Calculations on CH2 adsorbed on Ru(0001) precovered with 2.9 tmm per nm² (1.02 nm² cell, tmm: trimethylenemethane) with optB88-vdW//rev-vdW-DF2 (remark: the same calculation in rev-vdW-DF2 missed its lab check on clean surfaces) yield a formation energy with CH$_4$(g) and H$_2$(g) as reference states of 0.94 eV and a change in adsorption energy relative to the clean surface (positive = weaker binding) of 0.44 eV.
With rev-vdW-DF2, we obtain for CH on the (211) surface of iridium precovered with 5.5 oxygen atoms per nm² (supercell area of 1.09 nm²) (remark: this method missed its lab check on clean surfaces) a formation energy with CH$_4$(g) and H$_2$(g) as reference states of 0.62 eV and a change in adsorption energy relative to the clean surface (positive = weaker binding) of 0.17 eV.
With r2SCAN+rVV10//rev-vdW-DF2, we obtain for H(ads) on RuAl(100) (Al termination, CH$_3$ precoverage 6.5 nm⁻²) (supercell area of 1.07 nm²) (remark: the same calculation in rev-vdW-DF2 missed its lab check on clean surfaces) a H$_2$(g)-referenced formation energy of -0.52 eV and a change in adsorption energy relative to the clean surface (positive = weaker binding) of -0.42 eV.
With optB88-vdW//rev-vdW-DF2, we obtain for CH$_2$CH$_2$OH(ads) on Rh(111) with an initial acetylacetonate coverage of 1.9 per nm² (1.57 nm² cell, acac: acetylacetonate) (remark: the same calculation in rev-vdW-DF2 missed its lab check on clean surfaces) a ΔE$_f$ (vs. CH$_4$(g), H$_2$O(g), H$_2$(g)) of 1.07 eV.